First-principles data

BaCaMgAs2 (Cmc21, no. 36) was studied in r2SCAN+rVV10, where its electron mass (along a) equals 0.17 m_e, its electron mass (along c) equals 0.71 m_e and its electron mass (along b) equals 0.96 m_e. Within r2SCAN+rVV10 shifted to the HSE06 gap, K3TaPo3Se (R3m, no. 160) is found to have a refractive index at 589 nm (across c) of 3.25 and a refractive index at 589 nm (along c) of 2.75. Ta4W3Pd (Pmmm) was studied in r2SCAN, where its width of hyperbolic range equals 0.00 eV and its mean interband ε2 from 800 to 2500 nm equals 53. Within r2SCAN+rVV10, C6H16Cl4CoN2 (C2/c, no. 15) is found to have a magnetisation of 0.12 T.